Calculated properties

Compound & Symmetry & System & Method & Result \\
\hline
rhombohedral Er$_2$Ir$_3$Ga & R-3m & - & DFT (PBEsol) & theoretical density 15.69 g/cm³; nearest-neighbor distance averaged over all atoms 2.692 Å; lattice parameter a 5.457 Å; cell parameter along the c axis 12.07 Å; average distance from Er to its 16 nearest neighbors 3.133 Å \\
HfZrB & P2/c & 2 + 2 superlattice & r2SCAN meta-GGA & theoretical density 9.374 g/cm³; nearest-neighbor distance averaged over all atoms 2.476 Å; lattice parameter a 11.47 Å; length of lattice vector b 6.371 Å; cell parameter along the c axis 5.513 Å; conventional unit cell angle β 99.23 degrees \\
tetragonal SnSiC & I-4m2 & - & r2SCAN meta-GGA & theoretical density 5.235 g/cm³; nearest-neighbor distance averaged over all atoms 2.113 Å; lattice parameter a 3.526 Å; cell parameter along the c axis 16.20 Å; average distance from Sn to its 4 nearest neighbors 2.367 Å \\
monoclinic Pt$_3$PdCoNiGe$_6$ & Pm & - & r2SCAN meta-GGA & theoretical density 11.56 g/cm³; nearest-neighbor distance averaged over all atoms 2.459 Å; lattice parameter a 5.012 Å; length of lattice vector b 3.432 Å; cell parameter along the c axis 10.40 Å; conventional unit cell angle β 90.11 degrees \\
Ta2VMn & P4/mmm & - & r2SCAN meta-GGA & theoretical density 13.01 g/cm³; nearest-neighbor distance averaged over all atoms 2.670 Å; lattice parameter a 3.077 Å; cell parameter along the c axis 6.309 Å; average distance from V to its 8 nearest neighbors 2.723 Å \\
tetragonal LaPtAuZn$_2$ & P4/nmm & - & r2SCAN meta-GGA & theoretical density 11.00 g/cm³; nearest-neighbor distance averaged over all atoms 2.693 Å; average distance from Au to its 4 nearest neighbors 2.606 Å \\
orthorhombic Mg$_4$ZnSiAl$_4$ & Pmmm & 1/1 superlattice & DFT (PBEsol) & theoretical density 2.759 g/cm³; nearest-neighbor distance averaged over all atoms 2.777 Å; average distance from Zn to its 12 nearest neighbors 2.968 Å; average distance from Si to its 12 nearest neighbors 2.958 Å \\
rhombohedral Sc$_4$CoZnAl$_2$ & R-3m & - & DFT (PBEsol) & theoretical density 4.197 g/cm³; nearest-neighbor distance averaged over all atoms 2.788 Å; lattice parameter a 4.654 Å; cell parameter along the c axis 22.66 Å; average distance from Al to its 14 nearest neighbors 3.034 Å \\
trigonal V$_4$InGaC$_2$ & P-3m1 & 2/2 superlattice & r2SCAN meta-GGA & theoretical density 6.826 g/cm³; nearest-neighbor distance averaged over all atoms 2.216 Å; lattice parameter a 2.969 Å; cell parameter along the c axis 26.28 Å; average distance from Ga to its 12 nearest neighbors 2.830 Å; average distance from In to its 12 nearest neighbors 2.938 Å \\
orthorhombic TiCo$_2$CuAlGa & Pmm2 & 1/1 superlattice & r2SCAN meta-GGA & theoretical density 7.299 g/cm³; nearest-neighbor distance averaged over all atoms 2.477 Å; lattice parameter a 2.921 Å; length of lattice vector b 4.085 Å; cell parameter along the c axis 12.43 Å; average distance from Al to its 14 nearest neighbors 2.693 Å \\
tetragonal IrCo$_4$ & I4/m & - & DFT (PBEsol) & theoretical density 12.89 g/cm³; nearest-neighbor distance averaged over all atoms 2.462 Å; lattice parameter a 5.590 Å; cell parameter along the c axis 3.527 Å; average distance from Co to its 12 nearest neighbors 2.496 Å \\
monoclinic Ir$_3$NiAu & P2/c & 2/2 superlattice & r2SCAN meta-GGA & theoretical density 19.32 g/cm³; nearest-neighbor distance averaged over all atoms 2.643 Å; lattice parameter a 11.23 Å; length of lattice vector b 5.459 Å; cell parameter along the c axis 4.717 Å; conventional unit cell angle β 98.08 degrees \\